{"compound": "cubic InP", "space_group": "F4̄3m, #216", "system": "In(P), charge +2, spin 1, about C3v symmetry, nucleus: In with 4 In at 2.85 to 3.34 Å, part of the defect and with the most spin", "method": "DD-PBE0 on HSE06 geometries", "remark": "the ground state is unsure", "N↑ − N↓ in the atom's Voronoi cell [electrons]": 0.609}
{"compound": "β-Ga₂O₃", "space_group": "C2/m, #12", "system": "S(O)-v(O) associate, 3-fold Ga-coordinated O site (mean distance 1.91 Å) and 3-fold Ga-coordinated O site (mean distance 1.91 Å), total magnetic moment 0 μB for q = +2 and 1 μB for q = +1, metastable configuration for q = +2", "method": "DFT-r2SCAN", "remark": "one charge is never the lowest (negative U); one vibration describes it poorly; the host also self-traps holes; from an extrapolated curve; such barriers missed their lab check, and real ones can be far lower", "Marcus hole-capture barrier, q = +1 [eV]": 0.10}
{"compound": "diffusion of the pair of substitutional O and a vacancy on N sites along the Σ13 (510)[001] symmetric tilt grain boundary in rock-salt TiN", "method": "RPBE", "remark": "not checked against measurements", "migration energy along [001] [eV]": 2.23, "migration energy along [15̄0] [eV]": 3.03, "lowest-direction migration energy relative to bulk [eV]": -0.78, "migration barrier in the easiest direction minus the bulk's, plus the segregation energy [eV]": -1.18}
{"compound": "AlH(CH3)2 adsorbed on Al-terminated Al3Ti(110) precovered with 17.1 Al per nm²", "system": "1.4 nm² cell", "method": "optB88-vdW//rev-vdW-DF2", "remark": "the same calculation in rev-vdW-DF2 missed its lab check on clean surfaces", "E_ads (negative if bound) [eV]": -1.24}
{"compound": "α-Al₂O₃", "space_group": "R3̄c, #167", "system": "C(Al)-Si(Al) associate, spin-1/2 center with charge +1 and roughly C3 symmetry", "method": "DFT-HSE06", "net spin magnetization summed over all Al sites [electrons]": 0.05, "net spin magnetization summed over all C sites [electrons]": 0.68, "net spin magnetization summed over all O sites [electrons]": 0.27, "net spin magnetization summed over all Si sites [electrons]": 0.00}
{"compound": "bixbyite-phase Y₂O₃(111) after hydroxylation, with 3.1 OH/nm² in bridging positions", "system": "O atom (in CHO2; bonded to C, and to 2 Y of the surface) of reacted HCOOH (split into CHO2 (on Y) and H (on O)), adsorbate coverage of 0.52 per nm²", "method": "HSE06 ΔSCF on r2SCAN+rVV10 geometries", "remark": "its lab check passed, but had no case like this; other products may be lower", "O 1s BE (vs. E_vac of the adsorbate-free surface, one-point calibration to experiment) [eV]": 536.05, "O 1s chemical shift referenced to the substrate's own O 1s line [eV]": 3.24}
{"compound": "amorphous InGaZnO_x (In/Ga/Zn molar ratio 3/1/1)", "system": "In atom (bonded to 6 O; 2.32 Å from the defect) at interstitial H (charge +1; as a hydroxyl; nearest metals In at 2.3 Å, In at 2.6 Å, In at 2.7 Å, In at 2.9 Å and In at 3.3 Å)", "method": "LAK on r2SCAN geometries", "remark": "such values missed their lab check, which had only other elements; a learned potential made the glass; includes a lasting rearrangement of the glass", "quadrupole coupling constant C_Q of ¹¹⁵In [MHz]": -95}
{"compound": "an O vacancy with added F near the interface of amorphous ZrO2 on amorphous Al2O3", "system": "0.1 Å into the amorphous Al2O3 from interface 1", "method": "DFT-r2SCAN", "remark": "one site in one model; the defect moves or rebonds away from this site; includes a wider rearrangement of the stack; not checked against measurements", "energy released on binding a free F atom, with the defect in charge state +1 both before and after [eV]": 5.84}
{"compound": "surface reaction MoO₂Br₂* + Si* ⟶ MoO₂Br* + SiBr* over Si-terminated Mo₃Si(110) with 17.7 nm⁻² of preadsorbed Si", "system": "supercell area of 1.35 nm²", "method": "RPBE//rev-vdW-DF2", "remark": "this method puts whole depositions too far uphill; the surface itself rearranges; an adsorbed state may be short-lived; the search may have missed a lower arrangement of the layer", "Δ_rE for separately adsorbed species [eV]": -0.55}
{"compound": "In dangling bond on an In atom backed by two As and two O, near the interface of Al₂O₃ with In-terminated InAs(001)", "system": "1.0 Å into the InAs from interface 1, the upper cation-terminated (001) face of InAs against Al2O3, total charge 0, reaction: In• + HF → In-F + H", "method": "RPBE", "remark": "one path at one site in one model; the released atom ends up bonded, not free; an end point may not be fully relaxed; may include a change elsewhere in the stack; a carrier stays in the bands, so the reacting atoms have another charge; not checked against measurements", "E_TS − E_FS [eV]": 0.30}
{"compound": "delafossite CoPtO₂", "system": "orientation-averaged, single crystal, diffuse surface scattering (p = 0)", "method": "r2SCAN + spin-orbit coupling + a Boltzmann size-effect model", "remark": "not checked against measurements; its bulk resistivity comes from a calculation that missed its lab check", "resistivity of a 5 nm wide square wire at 295 K [micro-ohm cm]": 45800, "resistivity of a 10 nm wide square wire at 295 K [micro-ohm cm]": 23600, "resistivity of a 20 nm wide square wire at 295 K [micro-ohm cm]": 12500, "resistivity of a 50 nm wide square wire at 295 K [micro-ohm cm]": 5860}
{"compound": "Ir interstitial in a-Ga₂O₃", "system": "defect charge +3, E_F at mid-gap, mean over cells (lowest-energy site in each)", "method": "HSE06 on r2SCAN geometries", "remark": "not checked against measurements; a learned potential made the glass; the glass settled further in some cells", "solution energy relative to an isolated Ir atom [eV]": -6.23}
{"compound": "a-SiO_x with x = 1.5 (simulation cell: Si₄₄O₆₆)", "system": "reaction Si-Si + H2 → Si-H + H-Si of one molecule with one Si-Si bond, 2 typical bonds, averaged", "method": "rev-vdW-DF2 on r2SCAN+rVV10 geometries", "remark": "the same calculation in r2SCAN+rVV10 missed its lab check on reaction energies; the glass is a bond-switching model", "reaction energy ΔE referenced to the isolated molecule and the bare glass, negative if favorable [eV]": 0.64}
{"compound": "gas-phase oxygen transfer Ru(cymene) + N2O → RuO(cymene) + N2", "system": "cymene: p-cymene", "method": "PW6B95-D3(BJ)//ωB97X-D3(BJ) (ωB97X-V for some structures)", "remark": "the same calculation in ωB97M-V missed its lab check on activation energies; a far lower saddle may exist", "TS enthalpy at 298 K vs. separated reactants (triplet path, step 2 of 2) [kJ mol⁻¹]": -76.8}
{"compound": "amorphous Ga-Zn-O with Ga:Zn = 1:5", "system": "Zn atom (bonded to 4 O; 2.44 Å from the defect) at interstitial H (charge +1; as a hydroxyl; nearest metals Zn at 2.3 Å, Zn at 2.4 Å, Zn at 2.4 Å, Ga at 2.6 Å and Zn at 3.1 Å)", "method": "DFT-r2SCAN", "remark": "such values missed their lab check; a learned potential made the glass; includes a lasting rearrangement of the glass", "⁶⁷Zn NMR quadrupolar coupling parameter C_Q [MHz]": -26.8, "electric field gradient asymmetry parameter": 0.37}
{"compound": "GdScO₃ perovskite", "system": "(110) film, -2% biaxial epitaxial strain, Pnma, a_pc ≤ b_pc", "method": "PBEsol on r2SCAN+rVV10 geometries", "remark": "this method missed its lab check", "high-frequency dielectric constant along a": 4.95, "ε^∞_bb": 4.95, "ε_∞ (E ∥ c)": 4.67}
{"compound": "amorphous indium tin oxide (In:Sn = 5:1 in atomic ratio) with interstitial hydrogen", "system": "in charge state -1, bonded as H–O(In)2(Sn) with O–In 2.13, 2.30 Å and O–Sn 2.42 Å, next O 2.35 Å from H", "method": "DFT-r2SCAN", "remark": "a learned potential made the glass; this method's wavenumbers just missed their lab check", "harmonic O–H bond-stretching wavenumber [cm^-1]": 3657, "bond length d(O-H) [Å]": 0.970, "net charge on H by Bader partitioning [e]": 0.57}
{"compound": "hexagonal La2O3", "space_group": "P-3m1", "system": "Al on La's site next to Zr on La's site, charge +1, C1 but nearly Cs symmetry, local vibrational mode: the 2nd highest of 4 found about its light atoms", "method": "RPBE at r2SCAN's lattice", "remark": "its lab check passed, but had no case like this", "harm. freq. [cm^-1]": 677}
{"compound": "bare (1̄11) surface of monoclinic ZrO₂", "system": "Cl atom (bonded to Al, and to Zr of the surface) of intact adsorbed AlMe2Cl, adsorbate coverage of 0.75 per nm²", "method": "PBEsol ΔSCF on r2SCAN+rVV10 geometries", "remark": "not checked against measurements", "core-level Cl 2p3/2 binding-energy shift relative to Cl bonded to Al in gaseous AlMe2Cl [eV]": -1.28}
{"compound": "near-interface oxygen vacancy in a-SiO₂/a-InGaZnO₄, structural model 2", "system": "1.8 Å into the amorphous SiO2 from interface 1, total charge 0, reaction: among the atoms of Si-Si + H2S, a step that breaks In-O, In-O, In-O, Zn-O, O-H and Si-S and forms In-O, In-O, In-O, In-S, Zn-S, Zn-O and Si-H", "method": "HISS", "remark": "one path at one site in one model; may include a change elsewhere in the stack; only one step of a longer route, starting from an intermediate; not checked against measurements", "ΔE_FS vs. neutral site + H₂S(g) [eV]": -3.40}
{"compound": "an O vacancy near the interface of amorphous Al2O3 on ZnO(11-20)", "system": "0.5 Å into the ZnO from interface 1, at a site bonded to 1 Al + 3 Zn", "method": "TASK", "remark": "one site in one model; a metastable level in HSE06; the same calculation in HSE06 missed its lab check", "Fermi level position above the ZnO VBM where the stable charge state changes between +2 and +1 [eV]": 1.45, "Fermi level position above the ZnO VBM where the stable charge state changes between +1 and 0 [eV]": 0.94}
{"compound": "NbN", "space_group": "Fm3̄m, #225", "system": "tensile axis ∥ [210], all other σ_ij = 0", "method": "RPBE", "remark": "the same calculation in r2SCAN missed its lab check; in r2SCAN the structure is unstable, or nearly so, even before it's strained; earlier instabilities weren't tested", "ideal tensile strength σ_ideal at the first Cauchy stress maximum [GPa]": 14.4}
{"compound": "bare Cu(111) surface", "system": "C atom (in C10H14CuO4; bonded to H, 2 C and Cu) of the adsorbed product of the step Cu(acac)2 → Cu(acac)* + acac*, adsorbate coverage of 1.14 per nm²", "method": "r2SCAN on r2SCAN+rVV10 geometries", "remark": "the product may have lower forms", "Bader charge on C in the ground state [e]": -0.12, "QTAIM charge of C in the presence of the core hole, including the hole's charge [e]": -1.25, "Bader electrons gained by the adsorbate upon core-hole creation (overestimates the charge transfer)": 0.68}
{"compound": "elementary step SiCl₃OH* + * → SiCl₂OH* + Cl* on Mo₅Si₃(110) with Si termination", "method": "rev-vdW-DF2", "remark": "this method missed its lab check", "activation energy from the adsorbed reactant [eV]": 0.60, "apparent activation barrier, referenced to the gas-phase reactant [eV]": 0.11}